First-principles data

HSE06 on r2SCAN+rVV10 geometries gives layered hexagonal AlN alloyed with Sc (33.3% of the cation sublattice), flat layers imposed (stress-free, one quasi-random Al32Sc16N48 cell) (remark: this method missed its lab check) a computed band gap (counting any defect levels) of 2.72 eV.

DD-PBE0 predicts that a single Cl-for-O substitution in an amorphous oxide with cation composition In:Ga:Zn = 2:1:1 (at an O site originally bonded to In at 2.02 Å, In at 2.06 Å, In at 2.12 Å, Fermi level at the conduction band minimum, against ½Cl2 and ½O2) (remark: a learned potential made the glass; not checked against measurements; one site in one model; the ion has left its site, so it's more like an interstitial near a neutral vacancy) has a formation energy (charge -1) of 2.31 eV.

DD-r2SCAN predicts that a N–N defect pair (N(O)–N(O)) in InGaZnO4 (space group P2/m, monoclinic) (with its cations ordered, in its lowest form at each charge) (remark: the supercell may bias an open shell's anisotropy; not checked against measurements) has a lowest principal value of the elastic dipole (positive if it expands the crystal) (charge +1, Fermi level at the valence band top) of -5.8 eV, a middle principal value of the elastic dipole (positive if it expands the crystal) (charge +1, Fermi level at the valence band top) of -1.0 eV and a highest principal value of the elastic dipole (positive if it expands the crystal) (charge +1, Fermi level at the valence band top) of 17.4 eV.

LAK on r2SCAN geometries predicts that an In atom (neighbours O at 2.09, 2.11, 2.12, 2.19 and 2.24 Å; nearest metal Ga at 3.25 Å; 2.36 Å from the defect) at an O vacancy (charge +2; the missing O was bonded to 2 In, 1 Ga and 1 Zn; nearest metals Zn at 2.0 Å, Ga at 2.4 Å, In at 2.4 Å, In at 2.4 Å and Zn at 3.2 Å) in amorphous In-Ga-Zn oxide (In:Ga:Zn = 2:1:2) (remark: such values missed their lab check, which had only other elements; a learned potential made the glass; includes a lasting rearrangement of the glass) has a quadrupole coupling C_Q of ¹¹⁵In of 226 MHz and a field-gradient asymmetry η of 0.27.

HSE06 on r2SCAN geometries predicts that an O atom (bonded to 3 In and 1 Ga; 3.05 Å from the defect) at interstitial H (charge +1; as a hydroxyl; nearest metals Zn at 2.4 Å, In at 2.7 Å, Ga at 2.8 Å, In at 2.8 Å and Zn at 3.0 Å) in a-InGaZnO (In:Ga:Zn = 5:1:3) (remark: such values missed their lab check; a learned potential made the glass) has a quadrupole coupling C_Q of ¹⁷O of 2.33 MHz.

scalar-relativistic r2SCAN predicts that the Sr + Hg system (two neutral atoms in free space) (lowest electronic state found, relative to the separate atoms) (remark: not checked against measurements) has an interaction energy (0.8 Å apart) of 684.8 eV, an interaction energy (0.9 Å apart) of 420.7 eV, an interaction energy (1 Å apart) of 263.9 eV, an interaction energy (1.1 Å apart) of 169.8 eV, an interaction energy (1.2 Å apart) of 111.7 eV and an interaction energy (1.3 Å apart) of 74.88 eV.

r2SCAN+rVV10//rev-vdW-DF2 predicts that scission of surface-bound CH3CC(O)CHC into surface-bound CH3C and CCHCO on Ru(0001) (remark: not checked against measurements) has a reaction energy (each species adsorbed separately) of -0.89 eV.

hybrid DFT (HSE06) predicts that N_O near the a-HfO2/a-In3GaZn2O8 interface (6.4 Å into the amorphous In3GaZn2O8 from interface 1) (remark: one site in one model; the glass itself may hold the carrier; includes a wider rearrangement of the stack; this method missed its lab check) has a transition level above valence band of amorphous In3GaZn2O8 (+2/0) of 1.94 eV and a transition level above valence band of amorphous In3GaZn2O8 (+2/-1) of 1.87 eV.